formula	space group	system	theory	result
MoAlGe	Fdd2	-	revTPSS	crystallographic density D_x 7.32 g/cm³; DOS(E_F) 0.64 per eV per atom
Nb9 P1 S8	P6̄m2	spin-orbit: if heavy	r2SCAN	ρ(300 K) for 8 nm × 8 nm wire (r2SCAN, SOC-corrected where applicable) 25.1 μΩ-cm
Gd3 O6 Sc1	P2₁/c	-	HSE06	computed E_g (direct) 6.16 eV; computed band gap including spin-orbit coupling 6.11 eV
Al5 Co6 Ge1	Cmmm	-	r2SCAN	crystallographic density D_x 6.79 g/cm³; decomposition energy (negative if stable) 9 meV per atom; atomization energy per atom 4.64 eV/atom; DOS(E_F) 0.23 per eV per atom
In3 S3 Tl1	Pnnm	temperature: 300	r2SCAN+rVV10	isotropic average of the lattice thermal conductivity tensor at 300 K without isotopic disorder (phonon Boltzmann equation, r2SCAN meta-GGA) 1.14 W m-1 K-1; four-phonon contribution to the total scattering rate of heat-carrying phonons at 300 K (BTE, r2SCAN) 10.8 %; r2SCAN BTE mean free path Λ_50 at 50% thermal conductivity accumulation at 300 K 26.4 nm
(SF3)(BF4)	Pnma	(211) surface	r2SCAN+rVV10	surface formation energy 0.04 J m-2
SmYbHf2Si8C3N11	P1	-	r2SCAN	lattice thermal conductivity κ_a at 300 K from r2SCAN BTE calculations 2.05 W m-1 K-1; κ_lat,b (300 K, BTE, r2SCAN) 2.04 W m-1 K-1; lattice thermal conductivity along the c axis at 300 K (BTE, r2SCAN) 1.73 W m-1 K-1; r2SCAN BTE mean free path Λ_50 at 50% thermal conductivity accumulation at 300 K 2.4 nm; isotropic average of the lattice thermal conductivity tensor at 300 K without isotopic disorder (phonon Boltzmann equation, r2SCAN meta-GGA) 1.97 W m-1 K-1; four-phonon contribution to the total scattering rate of heat-carrying phonons at 300 K (BTE, r2SCAN) 10.1 %
VWP4	Cm	-	r2SCAN, with independent particles	Im(ñ) of the film at 365 nm 2.19; index of refraction of the film at 365 nm 4.24
Al2 Ba3 Pd3	P6̄2m	-	vdW-DF3-opt2	crystallographic density D_x 5.60 g/cm³; decomposition energy (negative if stable) 96 meV per atom; DOS(E_F) 0.63 per eV per atom
AuAlTe2	I-42d	-	HSE06	computed electronic band gap 1.14 eV
In1 Rb1 Sb4	C2	-	r2SCAN+rVV10	bulk modulus B 16 GPa
C3 Cl2 Hf4	P3̄m1	-	r2SCAN+D4, with independent particles	Im(ñ) of the film at 193 nm 1.29; index of refraction of the film at 193 nm 2.12